Calculated properties

SiO₂ on the (001) surface of Si₀.₇₅Ge₀.₂₅ constrained in plane to the silicon lattice, Ge atom (bonded to 3 Si at 2.39 to 2.47 Å; 2.1 Å from the defect's centre; 7.4 Å into the Si0.75Ge0.25 from the interface) at a Ge vacancy (charge -1; spin moment 1 μB; 6.3 Å into the Si0.75Ge0.25 from the interface) in a stack by PBEsol ΔSCF on HSE06 geometries (remark: atoms' shifts narrowly missed their lab check; one small model of the interface; the alloy is an ordered stand-in) -> Ge 2p core-level shift in the initial-state approximation, relative to the average for atoms inside the Si₀.₇₅Ge₀.₂₅ in the absence of the defect -0.60 eV, core-hole screening term in the germanium 2p photoemission shift from the mean line inside the Si₀.₇₅Ge₀.₂₅ before the defect is introduced -0.15 eV